Calculated properties

| Compound | Symmetry | Case | Theory | Remark | Result |
|---|---|---|---|---|---|
| aurivilliusite (Hg₂IO) | - | 2D form, 2 monolayers | vdW-DF-cx | doubtful: the cells may differ in a second way, such as a distortion that only some of them made, so their differences needn't come from the stated change | ionization energy 5.92 eV |
| Si₅Sn | P2₁/m, no. 11 | - | GFN1-xTB (tight binding) | - | mean atomic volume 23.3 Å3/atom |